Simulation summary

Crystal & Symmetry & Method & Result \\
\hline
tetragonal BaCoNiP2 & I-4m2 & DFT-PBEsol & elastic modulus C33 123.9 GPa; elastic modulus C44 51.29 GPa; ν_VRH 0.293; polycrystalline longitudinal elastic wave velocity vl 4.846 km s⁻¹; aggregate shear-wave velocity VS 2.623 km s⁻¹; elastic-constant Debye temperature TD 336.4 K \\
hexagonal HfNi3Ge2 & P63/mmc & DFT-PBEsol & elastic modulus C33 266.9 GPa; elastic modulus C44 65.58 GPa; ν_VRH 0.330; polycrystalline longitudinal elastic wave velocity vl 5.155 km s⁻¹; aggregate shear-wave velocity VS 2.596 km s⁻¹; elastic-constant Debye temperature TD 367.0 K \\
tetragonal TiCu4 & I4/m & DFT-PBEsol & elastic modulus C33 193.4 GPa; elastic modulus C44 97.75 GPa; ν_VRH 0.343; polycrystalline longitudinal elastic wave velocity vl 5.391 km s⁻¹; aggregate shear-wave velocity VS 2.638 km s⁻¹; elastic-constant Debye temperature TD 383.8 K \\
tetragonal MgCu4P2 & P42/mnm & DFT-PBEsol & elastic modulus C33 184.5 GPa; elastic modulus C44 53.34 GPa; ν_VRH 0.327; polycrystalline longitudinal elastic wave velocity vl 5.584 km s⁻¹; aggregate shear-wave velocity VS 2.834 km s⁻¹; elastic-constant Debye temperature TD 398.9 K \\
rhombohedral Mg2Sc2Ag3 & R-3m & DFT-PBEsol & elastic modulus C33 100.3 GPa; elastic modulus C44 21.33 GPa; ν_VRH 0.329; polycrystalline longitudinal elastic wave velocity vl 4.265 km s⁻¹; aggregate shear-wave velocity VS 2.153 km s⁻¹; elastic-constant Debye temperature TD 264.5 K \\
La2Pd4P3 & I-4m2 & DFT-PBEsol & elastic modulus C33 237.1 GPa; elastic modulus C44 45.07 GPa; ν_VRH 0.330; polycrystalline longitudinal elastic wave velocity vl 5.092 km s⁻¹; aggregate shear-wave velocity VS 2.565 km s⁻¹; elastic-constant Debye temperature TD 324.9 K \\
HfZrO & P3m1 & DFT-r2SCAN & elastic modulus C33 307.6 GPa; elastic modulus C44 113.4 GPa; ν_VRH 0.251; polycrystalline longitudinal elastic wave velocity vl 5.666 km s⁻¹; aggregate shear-wave velocity VS 3.268 km s⁻¹; elastic-constant Debye temperature TD 431.5 K \\
tetragonal Rh2NiInC & P4/mmm & DFT-PBEsol & elastic modulus C33 324.9 GPa; elastic modulus C44 42.60 GPa; ν_VRH 0.366; polycrystalline longitudinal elastic wave velocity vl 5.610 km s⁻¹; aggregate shear-wave velocity VS 2.577 km s⁻¹; elastic-constant Debye temperature TD 370.5 K \\
trigonal Pd2NiSb6 & P-31m & DFT-PBEsol & elastic modulus C33 109.5 GPa; elastic modulus C44 66.99 GPa; ν_VRH 0.313; polycrystalline longitudinal elastic wave velocity vl 4.232 km s⁻¹; aggregate shear-wave velocity VS 2.208 km s⁻¹; elastic-constant Debye temperature TD 260.0 K \\
hexagonal ScNi6Si6 & P6/mmm & DFT-PBEsol & elastic modulus C33 451.6 GPa; elastic modulus C44 97.17 GPa; ν_VRH 0.284 \\
tetragonal MoPt5Cu4 & P4/mmm & DFT-PBEsol & elastic modulus C33 274.1 GPa; elastic modulus C44 119.8 GPa; ν_VRH 0.329; polycrystalline longitudinal elastic wave velocity vl 4.699 km s⁻¹; aggregate shear-wave velocity VS 2.372 km s⁻¹; elastic-constant Debye temperature TD 331.8 K \\
tetragonal FrCdP & P4/nmm & DFT-PBEsol & elastic modulus C33 17.45 GPa; elastic modulus C44 13.82 GPa; ν_VRH 0.191; polycrystalline longitudinal elastic wave velocity vl 2.435 km s⁻¹; aggregate shear-wave velocity VS 1.505 km s⁻¹; elastic-constant Debye temperature TD 159.0 K \\
hexagonal Cr2MoVN4 & P-6m2 & DFT-PBEsol & elastic modulus C33 850.5 GPa; elastic modulus C44 270.5 GPa; ν_VRH 0.216; polycrystalline longitudinal elastic wave velocity vl 9.791 km s⁻¹; aggregate shear-wave velocity VS 5.891 km s⁻¹; elastic-constant Debye temperature TD 949.6 K \\
V5GaGe2 & I4/mcm & DFT-PBEsol & elastic modulus C33 319.5 GPa; elastic modulus C44 80.60 GPa; ν_VRH 0.275; polycrystalline longitudinal elastic wave velocity vl 6.631 km s⁻¹; aggregate shear-wave velocity VS 3.697 km s⁻¹; elastic-constant Debye temperature TD 515.9 K \\
tetragonal Ti4Rh5Al & P4/mmm & DFT-PBEsol & elastic modulus C33 283.3 GPa; elastic modulus C44 67.96 GPa; ν_VRH 0.353; polycrystalline longitudinal elastic wave velocity vl 5.934 km s⁻¹; aggregate shear-wave velocity VS 2.832 km s⁻¹; elastic-constant Debye temperature TD 391.7 K \\
trigonal Ga8N3As4Sb & P3m1 & DFT-PBEsol & elastic modulus C33 180.5 GPa; elastic modulus C44 34.75 GPa; ν_VRH 0.308 \\
hexagonal Y3PtAl3Si2 & P-62m & DFT-PBEsol & elastic modulus C33 206.1 GPa; elastic modulus C44 100.7 GPa; ν_VRH 0.228; polycrystalline longitudinal elastic wave velocity vl 5.875 km s⁻¹; aggregate shear-wave velocity VS 3.486 km s⁻¹; elastic-constant Debye temperature TD 431.4 K \\
rhombohedral CaCoNi2Ga4 & R-3m & DFT-PBEsol & elastic modulus C33 111.7 GPa; elastic modulus C44 41.37 GPa; ν_VRH 0.301; polycrystalline longitudinal elastic wave velocity vl 4.668 km s⁻¹; aggregate shear-wave velocity VS 2.490 km s⁻¹; elastic-constant Debye temperature TD 333.3 K \\
tetragonal Ba5Sr4Mg & P4/mmm & DFT-PBEsol & elastic modulus C33 11.69 GPa; elastic modulus C44 12.35 GPa; ν_VRH 0.283; polycrystalline longitudinal elastic wave velocity vl 2.369 km s⁻¹; aggregate shear-wave velocity VS 1.303 km s⁻¹; elastic-constant Debye temperature TD 115.3 K \\
HfAgZn & P-62m & DFT-PBEsol & elastic modulus C33 143.2 GPa; elastic modulus C44 50.52 GPa; ν_VRH 0.325; polycrystalline longitudinal elastic wave velocity vl 4.061 km s⁻¹; aggregate shear-wave velocity VS 2.070 km s⁻¹; elastic-constant Debye temperature TD 268.3 K \\
V4Ru4Ni5 & I4/m & DFT-PBEsol & elastic modulus C33 326.0 GPa; elastic modulus C44 131.2 GPa; ν_VRH 0.326; polycrystalline longitudinal elastic wave velocity vl 6.332 km s⁻¹; aggregate shear-wave velocity VS 3.214 km s⁻¹; elastic-constant Debye temperature TD 467.4 K \\
rhombohedral NiSnSb & R-3m & DFT-PBEsol & elastic modulus C33 102.2 GPa; elastic modulus C44 37.55 GPa; ν_VRH 0.415 \\
trigonal Zr2NiAu3Al2 & P3m1 & DFT-PBEsol & elastic modulus C33 271.2 GPa; elastic modulus C44 60.50 GPa; ν_VRH 0.323 \\
tetragonal ordered Mg0.5Cd0.5Te & I-42d & DFT-HSE06 & elastic modulus C33 50.11 GPa; elastic modulus C44 19.44 GPa; ν_VRH 0.336; polycrystalline longitudinal elastic wave velocity vl 3.475 km s⁻¹; aggregate shear-wave velocity VS 1.726 km s⁻¹; elastic-constant Debye temperature TD 177.1 K \\